First-principles data

formula  space group  method  remark  formation energy per atom [eV/atom]
ZrPt₂In  Pmmm  r2SCAN+SOC  doubtful: it includes the strain energy of another functional's geometry  -0.82